crystal & space group & system & method & remark & result \\
\hline
η-MgZn2 & P63/mmc & (10-10) surface, slab: large & BEEF-vdW, on RPBE's structures & relaxed again to a volume 9% larger than its try's & adsorption energy of Cl by BEEF-vdW -2.00 eV; adsorption energy of OH by BEEF-vdW -1.60 eV; adsorption energy of Cl less that of OH by BEEF-vdW -0.40 eV \\
PtTi$_{4}$Te$_{8}$(0001) surface & P$\bar{3}$m1 & slab: large & BEEF-vdW, on RPBE's structures & - & adsorption energy of Cl by BEEF-vdW -0.11 eV \\
AgMg8Cd7Te16 & P-4 & (100) surface, slab: large & BEEF-vdW, on RPBE's structures & - & adsorption energy of Cl by BEEF-vdW -0.82 eV \\
half-Heusler MgPtSb & F-43m & (111) surface, slab: large & BEEF-vdW, on RPBE's structures & - & adsorption energy of Cl by BEEF-vdW -1.80 eV \\